Simulation summary

crystal & symmetry & system & functional & remark & result \\
\hline
corundum (aluminium oxide) & - & Cd$_{\mathrm{Al}}$, net magnetization 2 μB (q = +1), 1 μB (q = 0) & HISS & - & mass-weighted displacement ΔQ between charge states +1 and 0 2.38 amu^½ Å; maximum displacement of any atom between the q = +1 and q = 0 geometries 0.17 Å \\
zinc blende Si$_{0.5}$Ge$_{0.5}$ & - & nearest-neighbor C$_{\mathrm{Si}}$–V$_{\mathrm{Si}}$ pair, ordered-alloy cell, N↑ − N↓ equivalent to 0 μB with defect charge 0 and 1 μB with defect charge -1 & HSE06 hybrid DFT & the same atoms are lower as another defect; the spin is unsure & mass-weighted displacement ΔQ between charge states 0 and -1 4.83 amu^½ Å; maximum displacement of any atom between the q = 0 and q = -1 geometries 0.23 Å \\
4H-silicon carbide & - & nearest-neighbor F$_{\mathrm{C}}$–V$_{\mathrm{Si}}$ pair, h site of C, k site of Si, net magnetization 0 μB in the -1 charge state and 1 μB in the -2 charge state, -2 charge state in a metastable structure & HISS & - & mass-weighted displacement ΔQ between charge states -1 and -2 1.78 amu^½ Å; maximum displacement of any atom between the q = -1 and q = -2 geometries 0.35 Å \\
β-silicon nitride & - & As$_{\mathrm{Si}}$, net magnetization 1 μB (q = -2), 0 μB (q = -3) & HISS & it has rearranged away from the named sites; one charge is never the lowest (negative U) & mass-weighted displacement ΔQ between charge states -2 and -3 2.72 amu^½ Å; maximum displacement of any atom between the q = -2 and q = -3 geometries 0.27 Å \\
quartz (silicon dioxide) & P3$_2$21 & Pt$_{\mathrm{i}}$, N↑ − N↓ equivalent to 1 μB at q = -1 and 0 μB at q = -2, higher-lying local minimum at q = -2 & DD-r2SCAN & one charge is never the lowest (negative U) & mass-weighted displacement ΔQ between charge states -1 and -2 6.75 amu^½ Å; maximum displacement of any atom between the q = -1 and q = -2 geometries 0.38 Å \\
β-gallia & - & Ag$_{\mathrm{Ga}}$, on Ga bonded to 6 O at 2.00 Å on average, magnetization 1 μB per cell at charge -1 and 0 μB per cell at charge -2 & HSE06 hybrid DFT & - & mass-weighted displacement ΔQ between charge states -1 and -2 3.89 amu^½ Å; maximum displacement of any atom between the q = -1 and q = -2 geometries 0.31 Å \\
monoclinic zirconium oxide & P2$_1$/c & Re$_{\mathrm{Zr}}$, N↑ − N↓ equivalent to 2 μB at q = -1 and 1 μB at q = -2, higher-lying local minimum at q = -1 & DD-r2SCAN & one charge is never the lowest (negative U); the spin is unsure & mass-weighted displacement ΔQ between charge states -1 and -2 3.50 amu^½ Å; maximum displacement of any atom between the q = -1 and q = -2 geometries 0.27 Å \\
monoclinic HfO2 & P21/c & Ag on Hf's site, net spin 0 μB at charge -1 and 1 μB at charge -2 & HSE06 hybrid DFT & - & mass-weighted displacement ΔQ between charge states -1 and -2 3.26 amu^½ Å; maximum displacement of any atom between the q = -1 and q = -2 geometries 0.25 Å \\
O-vacancy defect near the interface of an amorphous Al$_2$O$_3$ film on amorphous InGaZn$_4$O$_7$ & - & z = 3.7 Å into a-InGaZn$_4$O$_7$ (z = 0 at interface 1), bonding neighbors: 1 In, 3 Zn & HSE06 hybrid DFT & one site in one model; the glass itself may hold the carrier; not converged with the cell's size; a lower structure may be missing; this method missed its lab check; includes rebonding & mass-weighted displacement ΔQ between charge states +2 and 0 23.0 amu^½ Å \\
c-silicon & - & Ni$_{\mathrm{Si}}$, net magnetization 0 μB (q = 0), 1 μB (q = -1) & HSE06 hybrid DFT & the spin is unsure & mass-weighted displacement ΔQ between charge states 0 and -1 2.68 amu^½ Å; maximum displacement of any atom between the q = 0 and q = -1 geometries 0.17 Å \\
α-gallium(III) nitride & - & Si$_{\mathrm{N}}$, net magnetization 0 μB (q = +5), 1 μB (q = +4) & DD-r2SCAN & it has rearranged away from the named sites; one charge is never the lowest (negative U); the same atoms are lower as another defect; an unsure charge correction & mass-weighted displacement ΔQ between charge states +5 and +4 5.97 amu^½ Å; maximum displacement of any atom between the q = +5 and q = +4 geometries 0.57 Å \\
InGaZnO$_4$ (IGZO) & P2/m & P$_{\mathrm{O}}$, no cation disorder, O site with first shell of 3 In + 1 Zn at mean distance 2.12 Å, net spin moment 1 μB in charge state +4 and 0 μB in charge state +3 & HSE06 hybrid DFT & it has rearranged away from the named sites; one charge is never the lowest (negative U); an unsure charge correction & mass-weighted displacement ΔQ between charge states +4 and +3 7.57 amu^½ Å; maximum displacement of any atom between the q = +4 and q = +3 geometries 0.85 Å \\